Computed values

Crystal  Space group  Method  Electronic DOS at the Fermi energy [per eV per atom]
scandium copper nitride (Sc2CuN)  #63  DFT (r2SCAN)  0.57
lanthanum tin germanide (La2Sn5Ge)  #107  DFT (r2SCAN)  0.41
strontium aluminum germanide (SrAl2Ge2)  #62  DFT (r2SCAN)  0.041
Fe-Pt compound FePt2  #139  DFT (r2SCAN)  0.57
francium ytterbium fluoride (Fr2YbF4)  #139  DFT (r2SCAN)  0.55
HfZnIn2  P4/mmm  DFT (r2SCAN)  0.27
Mg-Mo-Pt compound Mg4MoPt15  #123  DFT (r2SCAN)  0.76
Hf2TiRh5  Pbam  DFT (r2SCAN)  0.47
Ti8CrGa2  Immm  DFT (r2SCAN)  0.73
Y4IrSeS2  P2/m  DFT (r2SCAN)  0.66
lanthanum rhodium iridium boride (La2Rh3Ir2B4)  #69  DFT (r2SCAN)  0.29
SeSiY2  #15  DFT (r2SCAN)  0.14
Pu3Au4Al2  C2/m  DFT (r2SCAN)  0.83
manganese nickel rhodium boride (Mn2NiRh5B2)  #127  DFT (r2SCAN)  0.46
Zr-Ta-Pd compound Zr3TaPd12  #123  DFT (r2SCAN)  0.54
titanium iridium nitride (Ti3IrN)  #74  DFT (r2SCAN)  0.34
Sr-Pd-Sn compound Sr2PdSn2  #12  DFT (r2SCAN)  0.48
barium indium zirconium telluride (Ba2InZrTe5)  #36  r²SCAN+rVV10  0.21
CaNNiP  #129  DFT (r2SCAN)  0.37
Au-In-Ga compound AuIn2Ga  #160  DFT (r2SCAN)  0.34
Mg-Ag compound Mg7Ag  #139  DFT (r2SCAN)  0.39
magnesium platinum silicide (Mg2PtSi2)  #127  DFT (r2SCAN)  0.30
Sr-Ca compound Sr8Ca3  #12  DFT (r2SCAN)  0.90
yttrium scandium gold silicide (YSc2Au4Si4)  #71  DFT (r2SCAN)  0.21
lanthanum rhodium indium arsenide (La2Rh3InAs4)  #115  DFT (r2SCAN)  0.37
calcium cobalt carbide (CaCoC2)  #38  DFT (r2SCAN)  0.12
hafnium niobium carbide (HfNb3C4)  #221  DFT (r2SCAN)  0.31
Mg-Cu-Zn compound Mg5CuZn4  #123  DFT (r2SCAN)  0.31
ScCu6Ga6  Immm  DFT (r2SCAN)  0.23
strontium yttrium platinum arsenide (SrYPt2As2)  #194  DFT (r2SCAN)  0.30
yttrium palladium silver silicide (YPdAgSi2)  #119  DFT (r2SCAN)  0.29
Sc-Ni-Rh compound Sc2NiRh  #225  DFT (r2SCAN)  0.61